Calculated properties

Nitrogen incorporated on the oxygen sublattice in lithium iodate in P6_3 (with 16.7% nitrogen) was studied in DFT-PBEsol, where its net spin magnetic moment per cell equals 1 Bohr magnetons and its largest local magnetic moment (spin contribution) equals 0.523 Bohr magnetons.

Titanium incorporated on the vanadium sublattice in vanadium(III) oxyfluoride in R-3m (1/8 substitution) was studied in DFT-PBEsol, where its net spin magnetic moment per cell equals 15 Bohr magnetons and its largest local magnetic moment (spin contribution) equals 1.957 Bohr magnetons.